Computed values

We ran DFT-r2SCAN on MgTeO4 in P21/c (remark: no self-trapped carrier was found) and found that its EST (electron) is 0.00 eV.
When an Al interstitial in MnFe2Sn3 intermetallic in Cmmm, No. 65 is calculated with DFT-r2SCAN, the E_bind (single Al interstitial) is -0.51 eV, the insertion voltage for a single Al atom is -0.17 V, the partial atomic volume of a single added Al atom is 6.9 Å³ and the change in total cell magnetisation on addition of one aluminum atom is 1.61 μ_B.